Simulation summary

- TiO2-II (space group Pbcn): DFT-r2SCAN electron effective mass 3.20 m_e [lab value: TiO2 (anatase, I41/amd): electron mass 1 m_e (single crystal)]